Computed values

alpha-cristobalite SiO2 (101) surface, single silanol coverage 4.9 /nm², reaction O-TaCl4* + AlMe3 → O-TaMeCl3* + AlMe2Cl (ligand swap with a co-reactant; following O-H* + TaCl5 → O-TaCl4* + HCl; the grafted Ta is bonded to one O and one OH of the surface), 1.63 nm² slab cell
functional: RPBE//r2SCAN+rVV10
remark: not checked against measurements
E_ads before reaction (negative = bound): -0.21 eV
E_rxn (separated products vs. separated reactants): -0.57 eV
reaction energy ΔE, separated reactants → separated products, at the most favorable site found: -0.42 eV
pre-desorption reaction energy, from separated reactants to adsorbed products: -0.60 eV
ΔE_des of the gaseous product: 0.03 eV

gas-phase negative ion formation via e⁻ + ZrO(OH) → Zr(OH)⁻ + O
functional: r2SCAN-D4//ωB97X-D3(BJ)
remark: not checked against measurements
thermochemical threshold at 0 K: 7.33 eV

non-crystalline In–Ga–Zn oxide with [In]:[Ga]:[Zn] = 2:1:2, In atom (bonded to 6 O; to 5 O without the defect; 3.87 Å from the defect) at interstitial H (charge -1; as H on metal; nearest metals In at 1.9 Å, In at 2.0 Å, Zn at 3.1 Å, Zn at 3.2 Å and In at 3.3 Å)
functional: DFT (r2SCAN)
remark: such values missed their lab check, which had only other elements; a learned potential made the glass; the structure isn't a minimum in HSE06; usually not the lowest form at this charge
¹¹⁵In NMR quadrupolar coupling parameter C_Q: -208 MHz
ηQ: 0.70

α-aluminum oxide [R-3c, No. 167], H_i–C_Al pair, charge -1, spin 1/2, about C1 symmetry, nucleus: O with 1 C at 1.42 Å and 3 Al at 1.93 to 2.02 Å, 1.42 Å from the atom with the most spin
functional: hybrid DFT (HSE06)
remark: this charge is never the stable one
principal component of A(¹⁷O) with the smallest absolute value: -12.1 MHz
intermediate-magnitude principal value of the ¹⁷O hyperfine tensor: -14.3 MHz
largest-magnitude principal value of the ¹⁷O hyperfine tensor: -47.7 MHz
core-polarisation term of the isotropic ¹⁷O HFCC: 6.67 MHz

amorphous InGaZnO4 with a low mass density of 5.24 g cm⁻³, O atom (bonded to 1 In, 1 Ga and 2 Zn; 2.50 Å from the defect) at an O vacancy (charge +2; the missing O was bonded to 2 Ga and 1 Zn; nearest metals Ga at 1.8 Å, Ga at 2.0 Å, Zn at 2.3 Å, Zn at 3.0 Å and Zn at 3.7 Å)
functional: DFT (r2SCAN)
remark: not checked against measurements; a learned potential made the glass; includes a lasting rearrangement of the glass; without the cell's charged background, about 0.2 eV higher per unit of positive charge; with the core hole its sign may differ
O 1s BE shift (initial state only) vs. mean O BE of the defect-free film: 0.55 eV
initial-state ΔBE(O 1s) vs. the same atom without the defect: 0.43 eV

the gas-phase reaction [W(NMe2)5]2 → 2 W(NMe2)5
functional: ωB97M-V//PBE0-D3(BJ)
remark: not checked against measurements; spin-contaminated; a ground state's spin is unsure; the dimer is a loose pair
ΔH_diss(298 K): 34.3 kJ/mol
Gibbs energy change on reaction at 298 K and 1 bar: -26 kJ/mol
Gibbs energy change on reaction at 500 K and 1 bar: -71 kJ/mol
Gibbs energy change on reaction at 700 K and 1 bar: -115 kJ/mol

bare Ru(0001), inhibitor layer of aniline (bound by aniline → C6H6N* + ½ H2), 1.57 nm² cell
functional: r2SCAN+rVV10
remark: this method missed its lab check on layers' densities and losses
incremental reaction energy per molecule from 0 to 0.6 molecules per nm²: -2.85 eV
incremental reaction energy per molecule from 0.6 to 1.3 molecules per nm²: -2.80 eV
incremental reaction energy per molecule from 1.3 to 1.9 molecules per nm²: -2.39 eV
incremental reaction energy per molecule from 1.9 to 2.5 molecules per nm²: -0.82 eV

gas-phase reaction HfI4 + SiF(OSiH3)3 → HfFI3 + SiI(OSiH3)3, second reactant: a molecular model of a fluoride; surface modeled: silica
functional: r2SCAN-D4//ωB97X-D3(BJ)
remark: not checked against measurements
H(products) − H(reactants) at 298 K: 33.8 kJ/mol

RuCp2 adsorbed on bare β-Mo2N(001), not dissociated, surface concentration 0.69E14 cm-2
functional: r2SCAN+rVV10
remark: this method missed its lab check; partly dissociated, with a bond stretched by over 18%; the surface is metastable, as it has a lower form; a bond of the surface opens
adsorption energy (negative if bound): -2.29 eV

O-covered Mo(110) (0.50 ML, threefold sites, 2×1), O atom (bonded to H, and to 3 Mo of the surface) of intact adsorbed OH, coverage = 0.89/nm2
functional: RPBE ΔSCF on r2SCAN+rVV10 geometries
remark: not checked against measurements
oxygen 1s core-electron binding energy shift (ΔCEBE) from O bonded to 2 H in gaseous H2O, after addition of the work function of the surface without adsorbate: -2.91 eV

hcp metallic lead [P6_3/mmc, No. 194], crystal structure from r2SCAN
functional: LAK
⟨vF⟩: 13.5 ×10⁵ m/s

CaF2(s) [Fm-3m], etch reaction CaF2(s) + HCl(g) → CaFCl(g) + HF(g)
functional: RPBE//r2SCAN+rVV10
remark: only r2SCAN+rVV10 has a lab check's verdict
energy of the overall reaction per atom removed: 2.99 eV

elementary step Al(CH3)3Cl* + * → Al(CH3)3* + Cl* on Cu(111)
functional: harmonic transition-state theory on r2SCAN+rVV10//rev-vdW-DF2
remark: the same calculation in rev-vdW-DF2 missed its lab check on barriers; only an estimate, as no saddle converged
log10(kf/s⁻¹) at 200 °C: 10.3
log10(kf/s⁻¹) at 300 °C: 10.7
log10(kf/s⁻¹) at 400 °C: 11.0
base-10 logarithm of the per-site reverse rate constant in s⁻¹ at 300 °C and unit coverages: 8.0

monoclinic HfO2 [P21/c], Ni on Hf's site, charge -2, spin 1, about C1 symmetry, nucleus: O with 1 Ni at 1.97 Å and 2 Hf at 1.97 to 2.06 Å, 1.97 Å from the atom with the most spin
functional: hybrid DFT (HSE06)
spin-up minus spin-down p occupation in the atom's PAW sphere: 0.039 electrons

Hf2Si [I4/mcm], interstitial Si
functional: RPBE
remark: the same calculation in r2SCAN missed its lab check on diffusion in compounds; a lower path may exist
migration barrier in the basal plane: 1.50 eV
activation energy for diffusion in the basal plane (formation + migration), stoichiometric crystal at 300 °C: 5.86 eV
activation energy for basal migration, measured from the lowest-lying metastable configuration on the path: 1.46 eV

tetragonal dititanium nitride [P4_2/mnm, No. 136], migration of the O interstitial
functional: r2SCAN+rVV10 on rescaled r2SCAN geometries
remark: not checked against measurements
migration energy for three-dimensional diffusion excluding zero-point energy: 3.08 eV
3D diffusion barrier with r2SCAN zero-point correction: 3.07 eV